| Formula | Symmetry | Case | Theory | Wave-like tunneling fraction of κ_L at 300 K from the Boltzmann transport equation with a machine learning potential [%] | Proportion of heat-carrying phonon scattering due to 4-phonon interactions at 300 K (Peierls-Boltzmann equation, machine-learning force field) [%] | Λ_50 at 300 K (phonon BTE, MLIP) [nm] | aa component of the lattice thermal conductivity tensor at 300 K (phonon Boltzmann equation, ML interatomic potential) [W m⁻¹ K⁻¹] | MLIP-BTE κ_l ∥ b at 300 K [W m⁻¹ K⁻¹] | κ_L along c at 300 K (MLIP-BTE) [W m⁻¹ K⁻¹] |
|---|---|---|---|---|---|---|---|---|---|
| AlInFeP3O12 | R3c, no. 161 | temperature: 300 | Boltzmann equation in PET-OMat, on a structure that the potential relaxed and DFT didn't | 16.25 | 9.3 | 62.9 | 3.37 | 3.37 | 3.82 |
| LaLuO3 (lanthanum lutetium oxide) | R-3, no. 148 | temperature: 300 | Boltzmann equation in PET-MAD, on a structure that the potential relaxed and DFT didn't | 6.00 | 3.0 | 55.9 | 6.41 | 6.41 | 5.31 |